formula	space group	case	functional	remark	result
aluminum nitride (AlN)	-	complex formed by Ge at the Al position and Sc at the Al position, charge 0, spin 1/2, about C1 symmetry, nucleus: Al with 4 N at 1.88 to 1.90 Å, 5.23 Å from the atom with the most spin	DD-PBE0 on HSE06 geometries	this charge is never the stable one	²⁷Al nuclear quadrupole coupling constant (NQCC) 1.82 MHz; net unpaired spin inside the atomic Voronoi polyhedron 0.004 electrons
alpha-Al2O3	R-3c	Ca on Al's site next to Zr on Al's site, charge +1, spin 1/2, about C1 symmetry, nucleus: Al with 6 O at 1.85 to 1.98 Å, 1.87 Å from the atom with the most spin	HSE06 hybrid DFT	-	net unpaired spin inside the atomic Voronoi polyhedron -0.004 electrons; s-orbital spin population in the atom's PAW sphere -0.001 electrons; p contribution to the site's PAW-sphere spin magnetisation -0.003 electrons; d-orbital spin population in the atom's PAW sphere -0.001 electrons
ferroelectric orthorhombic hafnium oxide	-	complex formed by Al at the Hf position and a vacancy on the O sublattice, charge +2, spin 1/2, on the O site with 4 Hf at a mean 2.18 Å, about C1 symmetry, nucleus: Hf with 7 O at 2.04 to 2.50 Å, 2.5 Å from the atom with the most spin	PBEsol on HSE06 geometries	the electron may be partly the host's own; the isotropic part lacks core polarization	¹⁷⁷Hf isotropic hyperfine parameter a_iso -7.28 MHz; ¹⁷⁷Hf anisotropic hyperfine parameter b (A∥ = a + 2b) 0.42 MHz
gallium nitride (GaN)	-	complex formed by Cd at the Ga position and Cd at the Ga position, charge-state-specific ground-state geometry	DD-r2SCAN	not checked against measurements	lowest principal elastic dipole moment at charge -1 and EF = Ev (positive sign: defect expands the lattice) 18.3 eV; elastic dipole tensor, middle principal component, q = -1, EF at VBM, positive if the defect expands the lattice 23.2 eV; largest principal elastic dipole component, q = -1, Fermi level referenced to and set at the VBM (positive sign for lattice dilation) 24.9 eV